Calculated properties

Formula	System	Theory	Remark	Valence-band maximum relative to that of the wurtzite phase, aligned at the anions [eV]	CBM offset from the wurtzite phase with alignment at the anions [eV]
Li-Ti codoped zincblende GaN with 4.17% and 8.33% of the cations replaced, respectively	zero stress, one Ga42Ti4Li2N48 special quasirandom structure (SQS)	HSE06 on r2SCAN+rVV10 geometries	not checked against measurements	0.07	-0.43
rock salt Al0.75Sc0.25N with C on 4.17% of the anion sites and O on 4.17% of the anion sites	zero stress, one Al36Sc12C2N44O2 special quasirandom structure (SQS)	HSE06 on r2SCAN+rVV10 geometries	not checked against measurements	0.36	-0.54
Sr-Ge codoped zincblende AlN with 8.33% and 8.33% of the cations replaced, respectively	zero stress, one Al40Sr4Ge4N48 special quasirandom structure (SQS)	HSE06 on r2SCAN+rVV10 geometries	not checked against measurements	0.18	-0.10
zinc blende GaN with Ca on 25% of the cation sites and Sn on 25% of the cation sites	stress-free, one quasi-random Ga24Ca12Sn12N48 cell	HSE06 on r2SCAN+rVV10 geometries	not checked against measurements	-0.08	-0.01
layered hexagonal (held flat) AlN with Be on 4.17% of the cation sites and Si on 4.17% of the cation sites	stress-free, one quasi-random Al44Be2Si2N48 cell	HSE06 on r2SCAN+rVV10 geometries	not checked against measurements	1.13	0.23
Ca-Zr codoped zincblende Al0.75Sc0.25N with 8.33% and 8.33% of the cations replaced, respectively	zero stress, one Al28Sc12Zr4Ca4N48 special quasirandom structure (SQS)	HSE06 on r2SCAN+rVV10 geometries	not checked against measurements	-0.14	-0.26
Ca/Ti co-doped rocksalt Al0.67Sc0.33N with 2.08% Ca and 2.08% Ti on the cation sites	zero stress, one Al30Sc16TiCaN48 special quasirandom structure (SQS)	HSE06 on r2SCAN+rVV10 geometries	not checked against measurements	1.22	-0.97
vacancy-compensated La-doped ZnO in the layered hexagonal phase, kept flat, with 12.5% La and 6.25% vacancies per cation site	zero stress, one Zn39La6O48 special quasirandom structure (SQS)	HSE06 on r2SCAN+rVV10 geometries	not checked against measurements	0.06	-0.09
rocksalt-structured ZnO with substitutional Sn (2.08% of cation sites) and charge-compensating cation vacancies (2.08% of cation sites)	zero stress, one Zn46SnO48 special quasirandom structure (SQS)	HSE06 on r2SCAN+rVV10 geometries	not checked against measurements	-0.25	0.29
AlN, layered hexagonal, buckling suppressed by constraint, cation-site dopants Sr (4.17%) and Ge (4.17%)	zero stress, one Al44Sr2Ge2N48 special quasirandom structure (SQS)	HSE06 on r2SCAN+rVV10 geometries	not checked against measurements	0.60	-0.18
vacancy-compensated Hf-doped Zn0.67Mg0.33O in the layered hexagonal phase, kept flat, with 4.17% Hf and 4.17% vacancies per cation site	zero stress, one Zn28Mg16Hf2O48 special quasirandom structure (SQS)	HSE06 on r2SCAN+rVV10 geometries	not checked against measurements	0.08	0.07
Sr-Zr codoped zincblende AlN with 4.17% and 4.17% of the cations replaced, respectively	zero stress, one Al44Sr2Zr2N48 special quasirandom structure (SQS)	HSE06 on r2SCAN+rVV10 geometries	not checked against measurements	0.57	-0.94
zinc blende GaN with Mg on 12.5% of the cation sites and Ge on 12.5% of the cation sites	stress-free, one quasi-random Ga36Mg6Ge6N48 cell	HSE06 on r2SCAN+rVV10 geometries	not checked against measurements	-0.25	-0.03
GaN, layered hexagonal, buckling suppressed by constraint, cation-site dopants Li (2.08%) and Si (4.17%)	zero stress, one Ga45Si2LiN48 special quasirandom structure (SQS)	HSE06 on r2SCAN+rVV10 geometries	not checked against measurements	0.13	-0.03
Li/Ti co-doped rocksalt AlN with 8.33% Li and 16.7% Ti on the cation sites	zero stress, one Al36Ti8Li4N48 special quasirandom structure (SQS)	HSE06 on r2SCAN+rVV10 geometries	not checked against measurements	-0.45	-0.57
zinc blende GaN with Be on 8.33% of the cation sites and Si on 8.33% of the cation sites	stress-free, one quasi-random Ga40Be4Si4N48 cell	HSE06 on r2SCAN+rVV10 geometries	not checked against measurements	-0.19	-0.15